Computed values

FePd₃B₄ in Pm was studied in PET-OMat-S (machine-learned potential), where its energy of formation equals -0.05 eV per atom.

HfTi₂VO₈ in P2 was studied in PBE (remark: doubtful: it includes the strain energy of another functional's geometry), where its energy of formation equals -3.06 eV per atom.

ordered K₀.₅Rb₀.₅CoF₃ in Fm3̄m was studied in PBE, where its energy of formation equals -2.15 eV per atom.

Zr₃MoN₄ in P6̄m2 was studied in r2SCAN, where its energy of formation equals -1.46 eV per atom.

Within PET-OMat-S (machine-learned potential), Sn5C3Ge2 in R3m is found to have an energy of formation of 0.63 eV per atom.

Within MS2, cubic strontium nickel tungstate (remark: doubtful: it includes the strain energy of another functional's geometry) is found to have an energy of formation of -2.42 eV per atom.

Within PBEsol, Nb₂TiVO₈ in C2/m is found to have an energy of formation of -2.79 eV per atom.

Within WC, Cs2CuPBr6 in P4/mmm (remark: doubtful: it includes the strain energy of another functional's geometry) is found to have an energy of formation of -1.13 eV per atom.

Within PBEsol, Zn5SSe4 in I-4m2 is found to have an energy of formation of -0.69 eV per atom.

Al4Ga3As7 in R3m (R3m order with 29% unlike pairs) was studied in PET-OMat-S (machine-learned potential), where its energy of formation equals -0.42 eV per atom.

Within PBE, CrNbS₂O₁₀ in P4 (remark: doubtful: it includes the strain energy of another functional's geometry) is found to have an energy of formation of -1.58 eV per atom.

LuAgMnO₄ in Pbcm was studied in PBE+U, where its energy of formation equals -2.24 eV per atom.

ZrC in P63/mmc (started as NiAs type) was studied in PBEsol, where its energy of formation equals -0.37 eV per atom. As measured, ZrC (Fm-3m) has a formation enthalpy of -47 kcal/mol (single crystal, 298.15 K).

Within rev-vdW-DF2, PbSnO₂ in Pma2 is found to have an energy of formation of -1.34 eV per atom.

TaTiN2 in P4/mmm was studied in SCAN (remark: doubtful: it includes the strain energy of another functional's geometry), where its energy of formation equals -1.47 eV per atom.

ordered InSe₀.₅S₀.₅ in P3m1 (P3m1 atomic arrangement with 33% mixed pairs) was studied in PBE+D3(BJ), where its energy of formation equals -0.53 eV per atom.